| compound | system | method | remark | adsorption energy before reaction (negative if bound) [eV] |
|---|---|---|---|---|
| Ge(100)-(2×1), with one Cl on each dimer atom | etch step (*Ge)GeCl3 + HF(g) → *GeH + GeCl3F(g) (HF breaking the last Ge-Ge back bond; once the site has reacted with 2 Cl2), 1.28 nm² cell | r²SCAN+rVV10 | not checked against measurements; includes the strain of a crowded layer | -0.42 |